Computed values

## cubic barium titanate [Pm3̄m]
hybrid DFT (HSE06) results
theoretical band gap: 3.3 eV
experiment: band gap 3.41 eV (thermal gap from high-temperature equilibrium conductivity (above 600 C), conductivity minimum vs PO2)

## Pb₂ZrTaO₆ [Fm3̄m]
HSEsol+SOC results
theoretical band gap: 0.0 eV

## Y₆AsP₄Bi [C2/m], +1.6% uniaxial strain along [001], other dimensions held
DFT (LDA) results
theoretical band gap: 0.0 eV

## Co₂C (dicobalt carbide) [Pnnm], -1.6% uniaxial strain along [001]
DFT (r2SCAN) results
density of states within about 0.2 eV of the Fermi level: 0.896 states/eV per atom
energy relative to the unstrained cell: 2.394 meV/atom
uniaxial stress, positive in tension: -5.378 GPa

## CaGeTe₂ [P4/mmm]
vdW-DF-cx results
Poisson's ratio (Hill average): 0.268
longitudinal speed of sound in a polycrystal: 3.906 km/s
transverse speed of sound in a polycrystal: 2.198 km/s
elastic Debye temperature: 235.8 K

## Pt₃Ni₂Al [Cmmm]
SevenNet-0 (machine-learned potential) results
volume: 14 Å³/atom

## PuOs₂Sn₂ [I4/mmm]
DFT (PBEsol) results
energy of formation: 0.2 eV/atom

## LiAg₂Cl₃ [Fmmm]
DFT (LDA) results
volume: 18 Å³/atom

## Al₂Co₃ [R3̄m]
DFT (PBEsol) results
energy of formation: -0.3 eV/atom

## hexagonal yttrium oxide [P3̄m1]
LDA+U results
theoretical band gap: 4.1 eV
experiment: Y2O3 (Ia-3): band gap 5.6 eV (approximate)

## Ti₃SnO [Pm3̄m]
AM05 results
net moment: 0.4 μB/atom

## Mg₂VO₃ [Immm], -1% uniaxial strain along [010]
DFT (r2SCAN) results
mean electron mass: 0.40 m_e

## Au7Ag2 [P-31m]
hybrid DFT (HSE06) results
lowest optical phonon at the zone centre (negative if imaginary): 46.25 cm⁻¹

## PtGeS [Pca2₁]
DFT (PBEsol) results
volume: 17 Å³/atom

## VPdPt [Fmm2]
mBEEF results
density of states within about 0.4 eV of the Fermi level: 0.717 states/eV per atom

## IrAgNi₂Al₄ [R3̄m]
DFT (r2SCAN) results
volume: 13 Å³/atom

## IrRh7 [Fm-3m]
DFT (LDA) results
density of states within about 0.2 eV of the Fermi level: 1.292 states/eV per atom

## BaZn₂As₂ [P3̄m1], -1% biaxial strain in the (0001) plane
DFT (LDA) results
energy relative to the unstrained cell: 1.828 meV/atom
mean in-plane stress, positive in tension: -1.325 GPa

## Ti₄InPbN₂ [P6̄m2], -2.4% biaxial strain in the (0001) plane
DFT (r2SCAN) results
density of states within about 0.2 eV of the Fermi level: 0.623 states/eV per atom
energy relative to the unstrained cell: 8.969 meV/atom
mean in-plane stress, positive in tension: -2.761 GPa

## ordered CuScSeTe₀.₅S₀.₅ [P1]
r²SCAN0 results
theoretical smallest direct gap: 2.175 eV

## Ba₂IrPdO₆ [Fm3̄m]
CHGNet 0.3.0 (machine-learned potential) results
shear modulus (Hill average): 16.95 GPa
Young's modulus (Hill average): 48.24 GPa
elastic constant C11: 115.4 GPa
elastic constant C12: 99.00 GPa
elastic constant C44: 27.45 GPa
Poisson's ratio (Hill average): 0.423

## Hf3TiSe7Te [P3m1]
hybrid DFT (HSE06) results
theoretical band gap: 0.0 eV

## ordered Ba₀.₂₅Ca₀.₇₅GeO₃ [Pm], -3.6% biaxial strain in the (100) plane
DFT (PBEsol) results
lattice constant a: 5.483 Å
lattice constant b: 7.278 Å
lattice constant c: 5.170 Å
density: 5.958 g/cm³
mean distance to the nearest neighbour: 1.977 Å
shortest distance from Ca to its first shell of neighbours: 2.332 Å

## niggliite (PtSn)
PET-OMat-S (machine-learned potential) results
energy of formation: -0.6 eV/atom
experiment: formation enthalpy -117 kJ/mol (NiAs type, 298 K)